Within DFT (PBEsol), substitutional scandium on the zirconium site in zirconium molybdenum boride (Zr2MoB6) (space group P6/mmm) (on 1 of 12 sublattice sites) is found to have an a of 5.366 Å, a unit-cell parameter c of 3.437 Å, an average distance from the dopant site to its 12 nearest neighbors of 2.475 Å and a relative change in volume per atom of -0.332 %.
Within rMS-RPBEl, substitutional antimony on the tellurium site (site 2 of 2) in Cu2YLaO2Te2 (space group P4mm) (on 1 of 8 sublattice sites) is found to have a calculated largest energy gap near the Fermi level of 1.116 eV and a calculated E_LUMO − E_HOMO of 0.000 eV.
WVS3Se (space group Imm2) was studied in r2SCAN+D3(BJ), where its a equals 3.200 Å, its b equals 24.90 Å and its unit-cell parameter c equals 5.542 Å.
A neutral tantalum monovacancy in intermetallic Ta2Nb2Mn (space group I4/mmm) (25-atom supercell, referenced to the pure elements) was studied in optB88-vdW (remark: doubtful: it includes the strain energy of another functional's geometry), where its formation enthalpy equals 3.73 eV.
Within HSE06 hybrid DFT, substitutional lead on the bismuth site in intermetallic PdSn6Bi2 (space group P31m) (on 1 of 6 sublattice sites) is found to have a D(E) averaged from about 0.4 eV below to about 0.4 eV above E_F of 0.377 states/eV per atom.
Within r2SCAN-L, W2V2S5Te3 (space group Pm) is found to have a R(589 nm) of 40.32 %, a RI at 589 nm of 3.769, an imaginary refractive index (589 nm) of 1.586, a RI at 193 nm of 1.536 and an imaginary refractive index (193 nm) of 1.756.
intermetallic La3Co3Bi (space group P63/m) was studied in HISS, where its calculated electronic band gap equals 0.00 eV.
Within r2SCAN meta-GGA, intermetallic Ca2IrPdZn (space group Imm2) is found to have a formation energy of -0.60 eV per atom.
Within optPBE-vdW, CaMg2PBi (space group P3m1) is found to have a harmonic mean of the directional hole effective masses of 0.219 mₑ.
intermetallic Sr2AlPbBi4 (space group Pmma) was studied in MACE-MPA-0 (machine-learned potential), where its atomic volume equals 31.6 Å3/atom.
A neutral Se vacancy in Ac2MnO2Se2 (space group P-1) (28-atom cell) was studied in HSE06 hybrid DFT, where its largest host-atom relaxation distance equals 0.141 Å.
Within HSE06 hybrid DFT, SnZn2GeAsSb3 (space group P1) is found to have a calculated electronic band gap of 0.44 eV.
Within DFT (PBEsol), cesium iridium bromide (Cs2IrBr5) (space group P4/mmm) is found to have a magnetic moment of 0.07 Bohr magnetons per atom.
A neutral H interstitial in InAl6P4As3 (space group R3m) (42-atom cell) was studied in r2SCAN meta-GGA, where its calculated largest energy gap near the Fermi level equals 1.798 eV and its calculated E_LUMO − E_HOMO equals 0.000 eV.
Within HSE03, intermetallic Mg5Bi (space group R32) is found to have a calculated electronic band gap of 0.00 eV.
A (010) slab of scandium indium nitride (Sc2InN3) (space group Pmmn) (4.5 Å thick film) was studied in DFT (PBEsol), where its calculated direct gap E_g,dir equals 1.541 eV.
Within SCAN+rVV10, substitutional iridium on the silicon site in stishovite (SiO2) (on 1 of 16 sublattice sites) is found to have a cell spin magnetic moment of 1 μB and a maximum site-projected spin moment of 0.659 μB.
Within vdW-DF-cx, the (010) intermetallic La3Pd2Sn4 surface (space group C2/m) (4.7 Å thick film) (remark: doubtful: it includes the strain energy of another functional's geometry) is found to have a surface energy σ of 1.15 J/m².
A neutral gallium monovacancy (4-fold site) in intermetallic CaAg2Ga2 (space group P4/nmm) (30-atom supercell, referenced to the pure elements) was studied in r2SCAN meta-GGA, where its formation enthalpy equals 0.91 eV.
A (11-20) slab of scandium vanadium oxide (ScVO3) (space group R-3) (5.1 Å thick film) was studied in PET-OMat-S (machine-learned potential), where its surface energy σ equals 1.35 J/m².
Within r2SCAN meta-GGA, Zr6AlTe2 (space group P31m) is found to have a D(E) averaged from about 0.4 eV below to about 0.4 eV above E_F of 0.728 states/eV per atom.
the (001) Pb3S2Br2 surface (space group C2/m) (7.6 Å thick film) was studied in sX-LDA, where its calculated electronic band gap equals 2.06 eV.
Within r2SCAN+D3(BJ), VMo3Te2Se6 (space group Pm) is found to have an atomic volume of 21.4 Å3/atom.
Within AM05, substitutional ruthenium on the germanium site in thortveitite-type Sc2Ge2O7 (on 1 of 6 sublattice sites) (remark: doubtful: it includes the strain energy of another functional's geometry) is found to have a ΔE_sub of 3.91 eV.
strontium lead telluride (Sr5PbTe6) (space group P-31m) was studied in SevenNet-l3i5 (machine-learned potential), where its atomic volume equals 38.4 Å3/atom.
intermetallic TiNb2Ru3 (space group P-3m1) was studied in r2SCAN meta-GGA, where its a equals 4.426 Å, its unit-cell parameter c equals 5.425 Å, its density equals 9.689 g cm⁻³, its average distance from each atom to its closest neighbor equals 2.681 Å and its separation of the closest pair of atoms equals 2.668 Å.
Within DFT-LDA, a neutral tellurium self-interstitial in Zn5Se3Te2 (space group R3m) (40 atoms/cell) is found to have a calculated largest energy gap near the Fermi level of 0.525 eV and a calculated E_LUMO − E_HOMO of 0.525 eV.
Within DFT (PBEsol), the (010) surface of HNiOCl (space group R3m) (9.7 Å film) is found to have a magnetic moment of 0.50 Bohr magnetons per atom.
Ta substituting for Y in YVO4 (space group C2/c) (1 in 4) was studied in r2SCAN meta-GGA, where its ΔE_sub equals 3.73 eV.
Within r2SCAN meta-GGA, a neutral Nb-on-Al antisite in Nb3Ru4Al (space group P4/mmm) (32-atom cell, from the pure elements) is found to have a formation enthalpy of 1.51 eV.
Cd3HgSe4 (space group Pmn21) was studied in DFT (PBEsol), where its atomic volume equals 28.3 Å3/atom.
The (010) surface of SrAg2InGa (space group Imm2) (8.9 Å film) was studied in DFT (PBEsol) (remark: doubtful), where its D(E) averaged from about 0.2 eV below to about 0.2 eV above E_F equals 0.435 states/eV per atom.